the SiCl4/CoSi(100) adsorption system (Co/Si-terminated, 3.4 CH2CHCH2/nm² preadsorbed) (supercell area of 1.17 nm²) was studied in rev-vdW-DF2, where its adsorbate net charge from Bader charge analysis equals -0.01 e, its work-function difference between the surface with and without the adsorbate equals -0.02 eV and its highest harmonic vibrational frequency of the adsorbate equals 593 1/cm.

an adsorbed Br atom on the Si-terminated Mo3Si(110) surface precovered with 11.8 O atoms/nm² (supercell area of 1.35 nm²) was studied in rev-vdW-DF2 (remark: the surface itself rearranges; the layer has a lower arrangement that the search missed), where its adsorbate net charge from Bader charge analysis equals -0.55 e, its work-function difference between the surface with and without the adsorbate equals 0.10 eV and its highest harmonic vibrational frequency of the adsorbate equals 198 1/cm.

Co(tmeda)Cl2 adsorbed on Si-terminated CoSi2(111) precovered with 2.7 N(CH3)2 per nm² (1.49 nm² cell, tmeda: tetramethylethylenediamine) was studied in rev-vdW-DF2 (remark: a bond is so stretched that an adsorbate may be little more than its pieces; includes a transfer of charge that depends on the cell, and is probably overstated), where its adsorbate net charge from Bader charge analysis equals -0.78 e, its work-function difference between the surface with and without the adsorbate equals -0.53 eV and its highest harmonic vibrational frequency of the adsorbate equals 3089 1/cm.

Cu(Me-amd) adsorbed on Al-terminated θ-CuAl2(001) precovered with 15.7 Al per nm² (1.46 nm² cell, Me-amd: N,N'-dimethylacetamidinate) was studied in rev-vdW-DF2 (remark: the surface itself rearranges; an adsorbed state may be short-lived), where its adsorbate net charge from Bader charge analysis equals -1.85 e, its work-function difference between the surface with and without the adsorbate equals -0.73 eV and its highest harmonic vibrational frequency of the adsorbate equals 3078 1/cm.

Within rev-vdW-DF2, H(ads) on RhAl(110) with Al/Rh termination and 3.0 Cl(ads) per nm² already present (supercell area of 1.01 nm²) is found to have an adsorbate net charge from Bader charge analysis of -0.36 e, a work-function difference between the surface with and without the adsorbate of 0.03 eV and a highest harmonic vibrational frequency of the adsorbate of 1089 1/cm.

Within rev-vdW-DF2, HCO on Al-terminated D0₂₃-ZrAl3(110) is found to have an adsorbate net charge from Bader charge analysis of -1.69 e, a ΔΦ upon adsorption (1 adsorbate per 1.47 nm²) of 0.00 eV and a highest harmonic vibrational frequency of the adsorbate of 2964 1/cm.

Within rev-vdW-DF2, Mo(PhMe)2 adsorbed on Mo(110) precovered with 9.1 CO per nm² (supercell area of 1.75 nm²) is found to have an adsorbate net charge from Bader charge analysis of 0.08 e, a work-function difference between the surface with and without the adsorbate of -1.55 eV and a highest harmonic vibrational frequency of the adsorbate of 3130 1/cm.

OH(ads) on CN-precovered Ir(111) with a CN areal density of 6.8 × 10^14 cm⁻² (supercell area of 1.03 nm²) was studied in rev-vdW-DF2 (remark: the layer rearranges into a higher form than its reference, and a lower one may exist; the search may have missed a lower arrangement of the layer), where its adsorbate net charge from Bader charge analysis equals -0.29 e, its work-function difference between the surface with and without the adsorbate equals 0.29 eV and its highest harmonic vibrational frequency of the adsorbate equals 3353 1/cm.

CH3CH2I(ads) on PF3-precovered Rh(111) with a PF3 areal density of 3.0 × 10^14 cm⁻² (supercell area of 1.01 nm²) was studied in rev-vdW-DF2, where its adsorbate net charge from Bader charge analysis equals 0.33 e, its work-function difference between the surface with and without the adsorbate equals -0.82 eV and its highest harmonic vibrational frequency of the adsorbate equals 3046 1/cm.

Within r2SCAN+rVV10, EtOH adsorbed on bare GaP(110) (undissociated, 0.80 molecules/nm²) is found to have a Q_Bader(adsorbate), net of 0.02 e and an adsorption-induced change in vacuum level, ΔE_vac of -0.65 eV.

Ru(CO)4 adsorbed on Al-terminated RuAl(100) precovered with 22.3 Ru per nm² (supercell area of 1.07 nm²) was studied in rev-vdW-DF2 (remark: the program warned about an electronic state; the layer rearranges into a lower form than its reference; it may split as it lands; the layer has a lower arrangement that the search missed; the layer is metastable), where its adsorbate net charge from Bader charge analysis equals -1.17 e, its work-function difference between the surface with and without the adsorbate equals 0.76 eV and its highest harmonic vibrational frequency of the adsorbate equals 2009 1/cm.

Within r2SCAN+rVV10, BF3 on Si(111) terminated by one Cl atom per surface Si atom (undissociated, 0.87 molecules/nm²) is found to have a Q_Bader(adsorbate), net of -0.01 e and an adsorption-induced change in vacuum level, ΔE_vac of 0.01 eV.

CoCp2 adsorbed on GaN(0001), with OH on three in four of the top Ga atoms and H2O on the rest (undissociated, 0.95 molecules/nm²) was studied in r2SCAN+rVV10 (remark: the gap nearly closes, so it's sensitive to the cell and method; the slab has an unscreened polarization field; the surface is metastable, as it has a lower form), where its Q_Bader(adsorbate), net equals 0.16 e, its adsorption-induced change in vacuum level, ΔE_vac equals -0.94 eV and its unsigned net spin moment of the adsorbate by Hirshfeld population analysis equals 0.83 Bohr magnetons.

Ni(CO)4 adsorbed on Al/Ni-terminated NiAl(110) precovered with 5.3 CH3 per nm² (0.94 nm² cell) was studied in rev-vdW-DF2, where its adsorbate net charge from Bader charge analysis equals -1.03 e and its work-function difference between the surface with and without the adsorbate equals 0.54 eV.

MoCl5-adsorbed hydroxylated bixbyite In2O3 (111) surface, 3.4 bridging OH groups/nm² (undissociated, 0.56 molecules/nm²) was studied in r2SCAN+rVV10 (remark: partly dissociated, with a bond stretched by over 18%; at best metastable, as a reacted form is lower in r2SCAN+rVV10; a bond of the surface opens), where its Q_Bader(adsorbate), net equals -0.59 e, its adsorption-induced change in vacuum level, ΔE_vac equals 1.32 eV and its unsigned net spin moment of the adsorbate by Hirshfeld population analysis equals 1.04 Bohr magnetons.

Within r2SCAN+rVV10, EtOH adsorbed on bare ZrN(100) (coverage 0.73 per nm², intact) is found to have a Q_Bader(adsorbate), net of -0.07 e and a ΔΦ_ads of -0.22 eV.

NO adsorbed on hydroxylated monoclinic HfO2(-111), with 2.3 terminal OH, 2.3 bridging OH and 2.3 H2O per nm² (coverage 0.76 per nm², intact) was studied in r2SCAN+rVV10, where its Q_Bader(adsorbate), net equals -0.05 e, its adsorption-induced change in vacuum level, ΔE_vac equals -0.09 eV and its unsigned net spin moment of the adsorbate by Hirshfeld population analysis equals 0.92 Bohr magnetons.

Within r2SCAN+rVV10, OH adsorbed on amorphous Si3N4 with 4.3 F and 4.3 NH per nm² (coverage 0.86 per nm², intact) (remark: one small patch, and a learned potential made the glass; the surface is metastable, as it has a lower form; a bond of the surface opens) is found to have a Q_Bader(adsorbate), net of -0.82 e, an adsorption-induced change in vacuum level, ΔE_vac of 0.00 eV and an unsigned net spin moment of the adsorbate by Hirshfeld population analysis of 0.00 Bohr magnetons.

SiHMe3 adsorbed on hydroxylated rutile SnO2(110), with 4.7 terminal OH and 4.7 bridging OH per nm² (undissociated, 0.78 molecules/nm²) was studied in r2SCAN+rVV10 (remark: at best metastable, as a reacted form is lower in r2SCAN+rVV10), where its Q_Bader(adsorbate), net equals 0.01 e and its adsorption-induced change in vacuum level, ΔE_vac equals -0.10 eV.

Within rev-vdW-DF2, SiCl4 on Ru/Si-terminated CsCl-type RuSi(110) precovered with 6.2 Cl atoms per square nanometre (supercell area of 0.97 nm²) is found to have an adsorbate net charge from Bader charge analysis of 0.00 e, a work-function difference between the surface with and without the adsorbate of -0.02 eV and a highest harmonic vibrational frequency of the adsorbate of 594 1/cm.

Within r2SCAN+rVV10, the clean Ni(100) surface with adsorbed ethanol (undissociated, 1.04 molecules/nm²) is found to have a Q_Bader(adsorbate), net of 0.02 e, a ΔΦ_ads of -1.17 eV and an unsigned net spin moment of the adsorbate by Hirshfeld population analysis of 0.00 Bohr magnetons.

Within rev-vdW-DF2, CNH2 adsorbed on the (10-11) facet of Ni2Al3 with Al as the terminating layer is found to have an adsorbate net charge from Bader charge analysis of -2.31 e, a ΔΦ upon adsorption (1 adsorbate per 1.21 nm²) of -0.45 eV and a highest harmonic vibrational frequency of the adsorbate of 3379 1/cm.

Within r2SCAN+rVV10, BCl3 on clean Cu(110) (undissociated, 0.93 molecules/nm²) is found to have a Q_Bader(adsorbate), net of -0.66 e and a ΔΦ_ads of 0.04 eV.

SiF3 adsorbed on Si-terminated IrSi(011) (axes b < a < c) precovered with 15.3 Si per nm² (supercell area of 1.57 nm²) was studied in rev-vdW-DF2 (remark: the surface itself rearranges; the layer is metastable), where its adsorbate net charge from Bader charge analysis equals -0.33 e, its work-function difference between the surface with and without the adsorbate equals 0.31 eV and its highest harmonic vibrational frequency of the adsorbate equals 905 1/cm.

CHOH adsorbed on Ru(0001) precovered with 2.9 CH2CHCH2 per nm² (1.02 nm² cell) was studied in rev-vdW-DF2 (remark: an adsorbed state may be short-lived), where its adsorbate net charge from Bader charge analysis equals -0.49 e, its work-function difference between the surface with and without the adsorbate equals -0.09 eV and its highest harmonic vibrational frequency of the adsorbate equals 3495 1/cm.

Within r2SCAN+rVV10, octafluorocyclobutane adsorbed on fluorinated bixbyite Y2O3(111), with 3.1 bridging F per nm² (coverage 0.52 per nm², intact) is found to have a Q_Bader(adsorbate), net of -0.05 e and an adsorption-induced change in vacuum level, ΔE_vac of -0.11 eV.

CCHCHCHCHC_ads on platinum (111) was studied in rev-vdW-DF2, where its adsorbate net charge from Bader charge analysis equals -0.21 e, its ΔΦ upon adsorption (1 adsorbate per 1.29 nm²) equals -0.87 eV and its highest harmonic vibrational frequency of the adsorbate equals 3074 1/cm.

SiHCl2 adsorbed on Si-terminated MnP-type RhSi(011) (axes b < a < c) precovered with 4.4 PF3 per nm² (supercell area of 1.58 nm²) was studied in rev-vdW-DF2, where its adsorbate net charge from Bader charge analysis equals 0.02 e, its work-function difference between the surface with and without the adsorbate equals -0.11 eV and its highest harmonic vibrational frequency of the adsorbate equals 2230 1/cm.

I-precovered (5.9 atoms/nm²), Si-terminated C54-TiSi2(111) with adsorbed Si2H6 (supercell area of 1.36 nm²) was studied in rev-vdW-DF2 (remark: the layer has a lower arrangement that the search missed), where its adsorbate net charge from Bader charge analysis equals -0.03 e, its work-function difference between the surface with and without the adsorbate equals 0.01 eV and its highest harmonic vibrational frequency of the adsorbate equals 2158 1/cm.

Within rev-vdW-DF2, Ni(CH2CHCH2)Cp adsorbed on Si-terminated NiSi2(111) precovered with 15.6 Ni per nm² (1.15 nm² cell) is found to have an adsorbate net charge from Bader charge analysis of -0.56 e, a work-function difference between the surface with and without the adsorbate of -0.86 eV and a highest harmonic vibrational frequency of the adsorbate of 3097 1/cm.

GeH4 adsorbed on fluorinated anatase TiO2(101), with 5.2 terminal F and 5.2 bridging F per nm² (undissociated, 0.86 molecules/nm²) was studied in r2SCAN+rVV10, where its Q_Bader(adsorbate), net equals 0.03 e and its adsorption-induced change in vacuum level, ΔE_vac equals -0.04 eV.

Within r2SCAN+rVV10, O3 adsorbed on bare tetragonal SrTiO3(001), TiO2-ended (coverage 0.83 per nm², intact) (remark: the gap nearly closes, so it's sensitive to the cell and method; the real surface's reconstruction is left out) is found to have a Q_Bader(adsorbate), net of -0.69 e, an adsorption-induced change in vacuum level, ΔE_vac of 0.51 eV and an unsigned net spin moment of the adsorbate by Hirshfeld population analysis of 0.92 Bohr magnetons.